Calculated properties

According to DFT (PBEsol), neutral antisite Pt on the Ni sublattice (Pt_{Ni}) (site 1 of 4) in Fe6CoPtNi4 (#8) (36-atom cell) has a DOS within ~0.4 eV of EF of 0.993 states/eV per atom, a spin polarisation in the vicinity of the Fermi level of -16.74 %, a net spin magnetization integrated over the cell of 58.58 μ_B and a maximum local spin moment of 2.658 μ_B.
At the MACE-MPA-0+D3(BJ) (machine-learned potential) level, In4AlGaTe2Se4 (#8) shows an atomic volume of 30 Å^3/atom.
According to DFT (LDA), In4B4P2SbAs5 (#121) (remark: doubtful: it includes the strain energy of another functional's geometry) has an enthalpy of formation of 0.2 eV per atom.
At the DFT (r2SCAN) level, Cd substituting for In in MgLaAgIn (F-43m) (1 in 8) shows a substitution energy E_sub of 0.2 eV.
At the DFT (r2SCAN) level, a neutral P-site vacancy (V_{P}) (site 3 of 4) in ordered In0.25Al0.75P (#160) (32-atom cell) (remark: doubtful) shows a calculated max. energy gap near EF of 0.359 eV.
At the sX-LDA level, the (11-20) surface of PbSe (P63/mmc) (4.2 Å film) shows a VBM depth below vacuum of 5.3 eV.
According to DFT (r2SCAN), the (11-20) surface of Pt2NiCuAl6 (P3m1) (6.2 Å film) has an average nearest-neighbor distance ⟨dNN⟩ of 2.465 Å, a height difference between the highest and lowest nuclei in the film of 4.369 Å and a min. internuclear distance of 2.375 Å.
At the DFT (r2SCAN) level, a neutral Ir vacancy in ZrIrGa5 (P4/mmm) (28-atom cell) shows an average outward displacement of the defect's nearest neighbors of -0.152 Å and a maximum change in position of a host atom of 0.152 Å.